Within PBEsol, TiVGeSi₃ [No. 5] is found to have a volume of 13.5 Å³ per atom. Ni2CuAgC8N8 [Amm2] was studied in PBEsol+SOC (remark: doubtful: the run may have ended in a false, metastable or unconverged electronic or spin state), where its magnetic moment equals 0.05 μB per atom. Within HSE12, MoC [No. 63] (at a pressure of 12 GPa) is found to have a calculated band gap of 0.00 eV. Measurements on MoC (phase not stated) at ambient pressure find a band gap of 0 eV (a metal, no gap). Within HSE06, ordered ZnS₀.₇₅Te₀.₂₅ [No. 160] is found to have a calculated smallest direct gap of 1.156 eV. Within optB86b-vdW, InBN₂ [No. 122] is found to have a calculated smallest direct gap of 1.840 eV. delafossite CuAlO₂ [No. 166] (+3% (101̄0) biaxial strain) was studied in HSE06, where its calculated smallest direct gap equals 3.978 eV. Within PBEsol, ordered Mg₀.₅Zn₀.₅BeS₂ [No. 111] is found to have a mean electronic relative permittivity of 5.270, a long-wavelength refractive index (mean over directions) of 2.296 and a birefringence (extraordinary less ordinary index) of 0.028. Within N12, Si₆CSn₃Ge₂ [No. 5] (remark: doubtful: it includes the strain energy of another functional's geometry) is found to have a formation energy of 0.28 eV per atom.